Sr2Ca2AsBiO (I4mm) by DFT (PBEsol) => strong optical absorption onset E_onset at 10 μm⁻¹ 1.907 eV, reflectance R at λ = 589 nm 36.71 %, refractive index n (λ = 589 nm) 3.845, k at 589 nm 0.908, refractive index n (λ = 193 nm) 1.188, k at 193 nm 1.751
BaTiAs2O8 (P-3) by hybrid DFT (HSE06) => strong optical absorption onset E_onset at 10 μm⁻¹ 4.928 eV, reflectance R at λ = 589 nm 10.37 %, refractive index n (λ = 589 nm) 1.950, k at 589 nm 0.000, refractive index n (λ = 193 nm) 2.030, k at 193 nm 0.453
Y5AgSe8 (I-4), +1.12% shear strain between [001] and [100] by DFT (r2SCAN) => strong optical absorption onset E_onset at 10 μm⁻¹ 2.569 eV, reflectance R at λ = 589 nm 31.23 %, refractive index n (λ = 589 nm) 3.533, k at 589 nm 0.058, refractive index n (λ = 193 nm) 1.875, k at 193 nm 1.929
Li4ZrS4 (I-42m) by DFT (r2SCAN) => strong optical absorption onset E_onset at 10 μm⁻¹ 3.900 eV, reflectance R at λ = 589 nm 14.45 %, refractive index n (λ = 589 nm) 2.227, k at 589 nm 0.000, refractive index n (λ = 193 nm) 1.637, k at 193 nm 1.353
Sc2In2N3F3 (C2) by DFT (r2SCAN) => strong optical absorption onset E_onset at 10 μm⁻¹ 3.138 eV, reflectance R at λ = 589 nm 18.03 %, refractive index n (λ = 589 nm) 2.476, k at 589 nm 0.000, refractive index n (λ = 193 nm) 1.835, k at 193 nm 1.292
thortveitite-type Sc2Ge2O7 by mBJ => strong optical absorption onset E_onset at 10 μm⁻¹ 6.263 eV, reflectance R at λ = 589 nm 7.604 %, refractive index n (λ = 589 nm) 1.762, k at 589 nm 0.000, refractive index n (λ = 193 nm) 2.422, k at 193 nm 0.275; vs measured: refractive index = 1.847
La4GeZrO10 (Amm2) by DFT (r2SCAN) => strong optical absorption onset E_onset at 10 μm⁻¹ 4.814 eV, reflectance R at λ = 589 nm 11.68 %, refractive index n (λ = 589 nm) 2.039, k at 589 nm 0.000, refractive index n (λ = 193 nm) 2.436, k at 193 nm 0.979
AuAlTiSe4 (I-4) by TASK => strong optical absorption onset E_onset at 10 μm⁻¹ 1.824 eV, reflectance R at λ = 589 nm 36.01 %, refractive index n (λ = 589 nm) 3.436, k at 589 nm 1.342, refractive index n (λ = 193 nm) 2.058, k at 193 nm 0.913
PbSrNBr (R3m) by rev-vdW-DF2 => strong optical absorption onset E_onset at 10 μm⁻¹ 2.476 eV, reflectance R at λ = 589 nm 26.97 %, refractive index n (λ = 589 nm) 3.158, k at 589 nm 0.098, refractive index n (λ = 193 nm) 1.378, k at 193 nm 1.827
Tl6WO12 (R-3), [11-20]–[0001] shear strain: +4.5% by DFT (r2SCAN) => strong optical absorption onset E_onset at 10 μm⁻¹ 2.372 eV, reflectance R at λ = 589 nm 24.09 %, refractive index n (λ = 589 nm) 2.888, k at 589 nm 0.320, refractive index n (λ = 193 nm) 1.546, k at 193 nm 0.932
Ga4AlP5 (I-4m2), P = 6 GPa by TASK => strong optical absorption onset E_onset at 10 μm⁻¹ 3.975 eV, reflectance R at λ = 589 nm 24.19 %, refractive index n (λ = 589 nm) 2.936, k at 589 nm 0.000, k at 193 nm 3.077
ZnSiP2 (Pna21) by MS2 => strong optical absorption onset E_onset at 10 μm⁻¹ 3.004 eV, reflectance R at λ = 589 nm 29.70 %, refractive index n (λ = 589 nm) 3.395, k at 589 nm 0.000, refractive index n (λ = 193 nm) 1.763, k at 193 nm 2.691; vs measured: ZnSiP2 (I-42d): refractive index = 3.06 (at 900 nm, in the basal plane, 300 K)